Calculations on Ba2SrTi2O7 (space group Cmmm) with PBEsol yield an electron effective mass of 0.60 electron masses.
Calculations on CdNi₃O₇ (space group R3̄, rhombohedral) with GAM (remark: doubtful) yield an electron effective mass of 1.76 electron masses.
Calculations on Ga4SiGeSe2 (space group I-4) with r²SCAN yield an electron effective mass of 0.07 electron masses.
Calculations on TaNbSbO7F (space group Amm2) with mBJ yield an electron effective mass of 0.37 electron masses.
Calculations on a two-dimensional (2D) nanosheet of Br₆CaPb₂ (space group C2/m, monoclinic) (1 layer) with r²SCAN+rVV10 yield an electron effective mass of 0.46 electron masses.
With PBEsol, we obtain for Br₃ClH₄Yb₄ (space group I4mm, tetragonal) an electron effective mass of 0.60 electron masses.
With PBEsol, we obtain for K₂SSr₂Te₂ (space group Immm, orthorhombic) an electron effective mass of 0.25 electron masses.
Calculations on ordered Mg₀.₅Zn₀.₅Si₀.₅Ge₀.₅P₂ (space group I4̄, tetragonal) with HSE06 (remark: doubtful) yield an electron effective mass of 0.56 electron masses.
Calculations on CsK₂S₂Tl (space group Pmn2₁, orthorhombic) with HSE06 yield an electron effective mass of 0.68 electron masses.
With PBEsol, we obtain for Hf₂MgO₅ (space group Cmcm, orthorhombic) an electron effective mass of 0.48 electron masses.
With PBEsol+D3, we obtain for 2H-stannic sulfide an electron effective mass of 0.31 electron masses.
With TASK, we obtain for MgSe₂Sr (space group R3̄m, rhombohedral) an electron effective mass of 0.41 electron masses.